Computed values

1. UCrC2 (space group Pnma, no. 62): r2SCAN meta-GGA electrons per atom (filled shells, U 6d) 2.8, electrons per atom (filled shells, U 5f) 2.7, band centre from the Fermi level (filled shells, U 5f) -1.52 eV, electrons per atom (filled shells, Cr 3d) 4.8, band centre from the Fermi level (filled shells, Cr 3d) -2.62 eV, electrons per atom (filled shells, C 2p) 3.0
2. Co2PaO4 (space group Imma): r2SCAN+U formation energy -2.37 eV per atom
3. Y3Co2Ni (space group P4/mmm): r2SCAN meta-GGA magnetisation 0.12 T, spin polarisation at Fermi level 37 %
4. Na5HgS3 (space group C2/c, no. 15): r2SCAN meta-GGA states at the Fermi level per eV per atom of its element (Hg 5d) 0.003, states at the Fermi level per eV per atom of its element (S 3p) 0.071
5. LaAgTiO4 (space group P4/nmm, no. 129): r2SCAN meta-GGA field gradient Vzz (Ag) -1.59 ×10²¹ V/m², field gradient's asymmetry (Ag) 0.00, field gradient Vzz (La) -13.0 ×10²¹ V/m², field gradient's asymmetry (La) 0.00, quadrupole coupling size (La) 64.6 MHz, highest NQR line (La) 13.9 MHz
6. CaV4O8 (space group C2/m, no. 12): HSE06 hybrid DFT sizes of the largest moments within atomic spheres (V) 1.47 μB
7. Mg5Pd2Ga5 (space group C2/m, no. 12): r2SCAN meta-GGA field gradient Vzz (Pd) 3.11 ×10²¹ V/m², field gradient's asymmetry (Pd) 0.17, quadrupole coupling size (Pd) 49.6 MHz, highest NQR line (Pd) 14.8 MHz
8. SmCu2In (space group Fm-3m, no. 225): r2SCAN meta-GGA states at the Fermi level per eV per atom of its element (Sm 5d) 0.61, states at the Fermi level per eV per atom of its element (Cu 3d) 0.087, states at the Fermi level per eV per atom of its element (In 5s) 0.013, states at the Fermi level per eV per atom of its element (In 5p) 0.35
9. C11H14Ag2I3NS2 (space group P-1, no. 2): r2SCAN+rVV10 mean Bader charge (Ag) 0.32 e, mean Bader charge (C) 0.04 e, mean Bader charge (N) -1.31 e, mean Bader charge (H) 0.06 e, mean Bader charge (S) 0.37 e, mean Bader charge (I) -0.45 e
10. orthorhombic tungsten hemicarbide: r2SCAN meta-GGA mean Bader basin volume (W) 14.1 Å³, mean Bader basin volume (C) 9.1 Å³
11. LiMgVF6 (space group P42nm, no. 102): r2SCAN+U shifted to the HSE06 gap refractive index at 589 nm (across c) 1.47, refractive index at 589 nm (along c) 1.49
12. Ti8VBi2 (space group C2/m, no. 12): r2SCAN meta-GGA log moment slope with log volume 4.10, hydrostatic bulk modulus 92.9 GPa